Calculated properties

crystal & symmetry & case & method & remark & result \\
\hline
(10-1) La3BCCl3 surface & #11 & outermost layer Cl, subsurface Cl and La & r2SCAN meta-GGA & - & isotropic part of the surface stress tensor (positive for tension) 0.6 N/m \\
(001) Co2Pt surface & #12 & outermost layer a half layer of Co, subsurface Pt & r2SCAN meta-GGA & - & shift of the outer Co atoms toward the vacuum, relative to the slab midplane -0.37 Å \\
CaY2O4 & #63 & point defect V_Y, growth conditions giving the lowest defect formation energy & r2SCAN with HSE06 band edges & further charges may be stable & formation energy at the VBM for charge state +3 2.30 eV; formation energy at the VBM for charge state +2 2.66 eV; formation energy at the VBM for charge state +1 3.58 eV; formation energy at the VBM for charge state 0 4.70 eV; formation energy at the VBM for charge state -1 6.14 eV; formation energy at the VBM for charge state -2 6.70 eV \\
CuCrHfS4 & Imma & (011) surface, ending in half a plane of Cr over Cu, from the bulk band edges & HSE06 hybrid DFT & - & conduction band minimum below the vacuum level 4.08 eV \\